| Formula | Case | Functional | Remark | Result |
|---|---|---|---|---|
| SiH₃I on the Co/Si-terminated (100) surface of CoSi | - | detailed balance with unit sticking on RPBE//rev-vdW-DF2 | the same calculation in rev-vdW-DF2 missed its lab check on binding energies; some starts fell apart, so it may be short-lived | base-10 logarithm of the desorption rate constant in s⁻¹ at 200 °C 5.4; base-10 logarithm of the desorption rate constant in s⁻¹ at 300 °C 7.3; base-10 logarithm of the desorption rate constant in s⁻¹ at 400 °C 8.7 |
| amorphous InGaO_x (In/Ga = 3/1) | In atom (neighbours O at 2.09, 2.14, 2.14, 2.18, 2.19 and 2.47 Å; nearest metal In at 3.24 Å; 4.74 Å from the defect) at an O vacancy holding one H (charge 0; as H on metal; the missing O was bonded to 2 In and 1 Ga; nearest metals In at 2.0 Å, In at 2.1 Å, In at 3.4 Å, In at 3.5 Å and In at 3.7 Å) | LAK on r2SCAN geometries | not checked against measurements; a learned potential made the glass; the isotropic part lacks core polarization; this form is never the stable one in HSE06 | A_iso(¹¹⁵In) 52.1 MHz; ¹¹⁵In A-tensor principal value (smallest by absolute value) 48.9 MHz; intermediate-magnitude principal value of the ¹¹⁵In hyperfine tensor 49.6 MHz; principal hyperfine parameter A_ii of ¹¹⁵In (largest in magnitude) 57.9 MHz |
| aqueous Ge–Ge bond scission in the Ge model cluster Ge(GeH₃)(OH)₂–GeH₃ by HF | 3 further explicit waters, etchant at 1 mol/L, associative path | PBE0-D3(BJ)/SMD//B3LYP-D4 | this method missed its lab check | free energy of the pre-reaction complex with respect to the isolated reactants at 25 °C 7.4 kJ/mol; Gibbs free energy of the first intermediate (adduct) relative to the separated reactants at 25 °C 56.4 kJ/mol; ΔG(TS2, Ge–Ge cleavage) vs. separated reactants at 25 °C 127.1 kJ/mol; Gibbs free energy of the second intermediate (bond cleaved, new group on the central atom) relative to the separated reactants at 25 °C 121.0 kJ/mol; ΔG‡ of TS3 (step with 2 H transfers) with respect to the separated reactants at 25 °C 124.1 kJ/mol; ΔG of the product complex vs. separated reactants (25 °C) 9.8 kJ/mol |
| gas-phase dissociation NEt3 → NEt2 + C2H5 | parent molecule: triethylamine | B2GP-PLYP-D3(BJ)//ωB97X-D3(BJ) | not checked against measurements | BDE(0 K) 3.05 eV |
| gas-phase reaction AlBr3(SMe2) → AlBr3 + Me2S | - | r2SCAN-D4//PBE0-D3(BJ) | this method missed its lab check | bond dissociation enthalpy at 298 K 122.5 kJ/mol |
| amorphous In-Ga-Zn oxide (In:Ga:Zn = 2:2:1) | Ga atom (bonded to 4 O; 3.35 Å from the defect) at interstitial H (charge -1; as H on metal; nearest metals In at 1.7 Å, Ga at 2.5 Å, Ga at 2.6 Å, Zn at 3.2 Å and Ga at 3.3 Å) | LAK on r2SCAN geometries | such values missed their lab check; a learned potential made the glass; usually not the lowest form at this charge; includes a lasting rearrangement of the glass | ⁷¹Ga quadrupolar coupling constant C_Q -14.5 MHz |
| Ti(NH)F2 adsorbed on N/Ti-terminated TiN(100) | - | RPBE//rev-vdW-DF2 | the same calculation in rev-vdW-DF2 missed its lab check | ΔE_form (ref. Ti(s), HF(g), NH₃(g), H₂(g)) -3.94 eV |
| gaseous AsBr2 | name: arsenic dibromide | ωB97M-V without VV10//ωB97X-D3(BJ) | - | dipole moment 1.38 D |
| Si₃N₄ in the amorphous state | one H2 molecule, at one cell's bottleneck, centred 1.38 Å from the nearest atom of the undisturbed glass, closest contact H to N 1.92 Å | PBE0-D3(BJ) on r2SCAN+rVV10 geometries | not checked against measurements; a learned potential made the glass; for the intact gas, which may also react with the glass; the gas reacts beyond the saddle | E_TS − E_gas for permeation (TS: highest point of the easiest path through the glass, gas: free-gas reference state) 2.47 eV; overall diffusion barrier along the optimal minimum-energy path (MEP) through the glass, referenced to the lowest-energy site 2.52 eV |
| interstitial O in a TiN(001)/m-HfO₂(010)/TiN(001) stack | 2.1 Å from the electrode's outer plane at interface 2, 9.4×10¹³ per cm² | LAK | one site in one model; the defect moves or rebonds away from this site; includes another atom's leaving its site | electron transfer to the electrode from the defect (QTAIM/Bader), number of electrons -0.04; Q_Bader(O) -1.40 e |
| Ge-N bond breaking at the oxidized surface of germanium nitride (modeled by the cluster Ge(OH)₃-NH₂) by an aqueous F⁻ etchant | 3 further explicit waters, etchant at 1 mol/L, associative path | DLPNO-CCSD(T)/CBS//B3LYP-D4 plus ωB97M-V/SMD solvation | this method missed its lab check; the change with temperature is unreliable | log10 of the per-bond transition state theory rate in s⁻¹ at 80 °C in 1 M etchant 3.3 |
| gaseous AlF2(NH2) | name: amidodifluoroaluminium | ωB97M-V without VV10//ωB97X-D3(BJ) | not checked against measurements | static electronic polarizability (α_xx + α_yy + α_zz)/3 4.64 Å3 |
| an As dangling bond (backed by two Ga and one As) with added H near the interface of Al2O3 on As-terminated GaAs(001) | 1.2 Å into the GaAs from interface 2, the lower As-terminated (001) face of GaAs against Al2O3 | HISS | one site in one model; a lower structure may be missing; not checked against measurements | binding energy relative to an isolated H atom (positive if bound) with the Fermi level at the valence band maximum of GaAs 2.65 eV; E_bind(H) (isolated-atom reference, exothermic positive, E_F at midgap of GaAs) 1.84 eV; E_b vs. free H atom (E_F = E_c of GaAs, > 0 if bound) 1.03 eV |
| Y-doped ferroelectric orthorhombic ZrO₂ (Pca2_1) with 12.5% of the cations substituted, the dopants clustered on neighboring sites and charge-compensating vacancies on 3.12% of the O sites | stress-free, Zr28Y4O62 cell, lowest unconstrained path found for polarization reversal in 32 formula units | r2SCAN+rVV10 | not checked against measurements; the polar phase is strongly distorted | energy barrier for polarization reversal 47.2 meV per formula unit |
| atomic Cl adsorbed on fluorinated rutile SnO2(110), with 4.7 terminal F and 4.7 bridging F per nm² | coverage 0.78 per nm² | RPBE-D3//r2SCAN+rVV10 | not checked against measurements; depends on the slab's thickness | E_ads (negative for stable adsorption) -0.17 eV; adsorption energy with respect to 1/2 Cl₂(g) 1.12 eV |
| Si–Si bond cleavage by water in the Si cluster model SiH₂(OH)-SiH₂SiH₃ in the aqueous phase | 3 further explicit waters, in pure water, direct path with no adduct | PBE0-D3(BJ)/SMD//B3LYP-D4 | this method missed its lab check; the change with temperature is unreliable | log₁₀(k_TST/s⁻¹) per bond (pure H₂O, 80 °C) -2.0; log₁₀(k_TST/s⁻¹) per bond (pure H₂O, 160 °C) -0.7 |
| short-circuited metal-insulator-metal stack (metal: Rh(111), insulator: wurtzite Al₀.₆₇Sc₀.₃₃N(0001)) | 8 cation planes thick, ordered alloy with zigzag chains of the rarer cation, fcc Rh strained to fit the film, abrupt single-domain model | PBEsol with a finer k-mesh on r2SCAN+rVV10 geometries | the same calculation in r2SCAN+rVV10 missed its lab check; includes any change in the interface's bonding | change in electron barrier height on polarisation reversal (pointing away from the electrode minus towards it) -0.08 eV |
| amorphous InGaZnO₄ quenched at 3 K/ps | In atom (bonded to 4 O and 1 H; to 5 O without the defect; 2.06 Å from the defect) at an O vacancy holding one H (charge +1; as H on metal; the missing O was bonded to 1 In, 1 Ga and 2 Zn; nearest metals Zn at 1.8 Å, In at 2.2 Å, Zn at 2.3 Å, Zn at 3.0 Å and Ga at 3.1 Å) | HSE06 on r2SCAN geometries | such values missed their lab check, which had only other elements; a learned potential made the glass | ¹¹⁵In nuclear quadrupole coupling constant (C_Q) -215 MHz |
| amorphous indium gallium zinc oxide with an atomic ratio of In:Ga:Zn = 1:3:6 | Zn atom (neighbours O at 1.90, 2.13, 2.15 and 2.41 Å; nearest metal Ga at 2.72 Å; 1.62 Å from the defect) at an O vacancy (charge +1; the missing O was bonded to 1 Ga and 2 Zn; nearest metals Zn at 1.6 Å, Ga at 1.8 Å, Zn at 2.4 Å, Zn at 2.6 Å and Ga at 2.8 Å) | r²SCAN | not checked against measurements; a learned potential made the glass; the isotropic part lacks core polarization; this form is never the stable one in HSE06 | isotropic part of the ⁶⁷Zn hyperfine interaction 197 MHz; smallest-magnitude principal value of the ⁶⁷Zn hyperfine tensor 187 MHz; principal ⁶⁷Zn hyperfine coupling constant of intermediate magnitude 192 MHz; zinc-67 principal hyperfine parameter A of largest magnitude 213 MHz |
| the reaction Al(iPr-amd)I* → AlI* + iPr-amd* on Al/Ni-terminated NiAl(110) | iPr-amd: N,N'-diisopropylacetamidinate | RPBE//rev-vdW-DF2 | this method puts whole depositions too far uphill; a bond is so stretched that an adsorbate may be little more than its pieces | reaction energy with each species adsorbed separately 0.99 eV |
| amorphous Al2O3 with 7.2 OH per nm² | reaction Mo(CO)6 → Mo(CO)5* + CO at a full inhibitor layer of trichloro(propyl)silane (bound by Si(nPr)Cl3 + H* → SiC3H7Cl2* + HCl; 2.7 per nm²), less one molecule per cell,, 1.11 nm² cell, gas at 10 Pa | transition-state theory on ωB97M-V//r2SCAN+rVV10 | not checked against measurements; an unconfirmed saddle; one patch of a glass that a learned potential made; the separated products may be too high; the slab has a lower form; with estimated vibrations | log10 of the site-normalised net rate (s⁻¹) at 150 °C, parallel reactions not considered -8.6; log10 of the site-normalised net rate (s⁻¹) at 250 °C, parallel reactions not considered -7.1; log10 of the site-normalised net rate (s⁻¹) at 350 °C, parallel reactions not considered -6.1 |
| yttrium and phosphorus co-doped tetragonal-phase Hf₀.₅Zr₀.₅O₂ (P42/nmc), at 9.38% and 9.38% of cation sites, respectively | stress-free, one quasi-random Hf13Zr13Y3P3O64 cell | GGA-PBEsol | not checked against measurements; the tetragonal cell is distorted, and is tetragonal only on average | ⟨ε_∞⟩ 5.01 |
| the bcc Mo(110) / 7.1 N atoms per nm² / bcc Mo(110) junction | listed from the bottom up, close-packed rows parallel | PBEsol + Landauer transport | the same calculation in r2SCAN missed its lab check on sharp joins of pure metals; an idealized interface | areal resistance 0.825 fΩ m²; mean electron reflection probability 49.6 %; G/A (Landauer) 0.6016 ×10¹⁵ S/m² |
| clean Ir(111) | surface Ir atom (bonded to 9 Ir, and to O of the adsorbate; 0.1 Å above the adsorbate-free surface's top heavy atom) beside the adsorbed product of the step MoO2Cl* → MoO2* + Cl* (earlier: MoO2Cl2 dissociates at its bond to Cl), coverage 0.98 per nm² | r2SCAN+rVV10 | the product may have lower forms | Ir-Ir bond length (min) 2.66 Å; max. Ir-Ir bond distance 2.82 Å; r(Ir_surf–O_ads) 2.10 Å |
| Mo(PF₃)₆(ads) → Mo(PF₃)₅(ads) + PF₃(ads) on Si-terminated t-MoSi₂(112) | - | optB88-vdW//rev-vdW-DF2 | the same calculation in rev-vdW-DF2 missed its lab check | E_TS − E_IS, with the adsorbed reactant as initial state 1.25 eV; transition-state energy referenced to the vapor-phase reactant 0.51 eV |
| Pca2₁ ZrO₂ with 3.12% Ca on cation sites, compensated by vacancies on 1.56% of O sites | (111) film at +3% biaxial strain, one quasi-random Zr31CaO63 cell | GGA-PBEsol | not checked against measurements | direction-averaged clamped-strain static permittivity 33.7; out-of-plane static relative permittivity of the film, strain-clamped 34.4; ⟨ε_∞⟩ 5.41; static dielectric constant for E ∥ a (long axis), clamped cell 24.2; strain-clamped static dielectric constant ε_bb 35.5; clamped static relative permittivity along the polar axis c 41.5 |
| the product complex of the gas-phase silylation RhCl3 + Si2H6 → Rh(SiH3)Cl2 + SiH3Cl | singlet | ωB97X-D3(BJ) | a ground state's spin is unsure | ΔS with respect to the free reactants at 298 K and 1 bar -180.3 J/(mol K) |
| CCHCH₂CH(O)CHC on W(110) | - | r2SCAN+rVV10//rev-vdW-DF2 | the same calculation in rev-vdW-DF2 missed its lab check | E_form (ref. CH₄(g), H₂O(g), H₂(g)) 3.89 eV |
| c-BN | boron–nitrogen divacancy, charge -2, atom: B with 3 N at 1.55 Å, 1.5 Å from the defect | HSE06 ΔSCF on r2SCAN geometries | such values missed their lab check, which had only other elements | B 1s XPS chemical shift relative to the defect-free host -1.54 eV |
| polar orthorhombic (Pca21) ZrO2 with Te on 3.12% of the cation sites | stress-free, one quasi-random Zr31TeO64 cell, lowest unconstrained path found for polarization reversal in 32 formula units | HSE06 on r2SCAN+rVV10 geometries | not checked against measurements | energy barrier for polarization reversal 45.3 meV per formula unit |
| MgO | Se replacing O | DD-RSH-CAM | a further charge may be stable | lowest stable charge state 0.00 e |
| SiO2 on the polar faces of GaN | Si atom (bonded to 4 O at 1.60 to 1.63 Å; 1.5 Å from the defect's centre; 5.1 Å into the amorphous SiO2 from the interface at the Ga face (0001) of GaN) at an O vacancy (charge +2; 4.4 Å into the amorphous SiO2 from the interface at the Ga face (0001) of GaN) in a stack | r2SCAN ΔSCF on HSE06 geometries | atoms' shifts narrowly missed their lab check; one small model of the interface; includes a wider rearrangement of the stack; atoms move off their sites; the defect has rebonded away from its first site; the frozen core made Si's shifts 12% too large in test molecules | XPS binding-energy shift of Si 2p from the same atom's defect-free value 0.63 eV |